Calculated properties

ordered IrSn₀.₅Ge₀.₅ in Pmma, no. 51, 1/1 SL; SOGGA; DOS near E_F (about ±0.4 eV) 0.402 states/eV per atom
AgHf₂N in P6₃/mmc, no. 194; r²SCAN; DOS near E_F (about ±0.4 eV) 0.436 states/eV per atom
BiTaTi in P4/nmm, no. 129; GGA-PBEsol (remark: doubtful: the average over energy may be far from the value at the Fermi level itself, and can even change the other way); DOS near E_F (about ±0.4 eV) 0.710 states/eV per atom
S₂V in P3̄m1, no. 164; LDA; DOS near E_F (about ±0.4 eV) 0.612 states/eV per atom
ordered CaHf₀.₅Ti₀.₅Sb₂ in P2/m, no. 10, 1/1 SL; WC; DOS near E_F (about ±0.4 eV) 0.418 states/eV per atom
NbNi₂ in Immm, no. 71; GGA-PBEsol; DOS near E_F (about ±0.4 eV) 0.740 states/eV per atom
Ge₂LaPd in Cmcm, no. 63; GGA-PBEsol; DOS near E_F (about ±0.4 eV) 0.413 states/eV per atom
ordered Zr₀.₅Ti₀.₅MnCo in Imm2, no. 44, 1/1 SL; GGA-PBEsol; DOS near E_F (about ±0.4 eV) 1.226 states/eV per atom; electron spin polarization in an energy window around E_F -4.09 %; Hill shear modulus 79.08 GPa; polycrystalline Young's modulus (Hill) 209.7 GPa; Γ-point frequency of the computational cell's topmost phonon branch 338.4 cm-1; maximum local spin moment 0.712 μB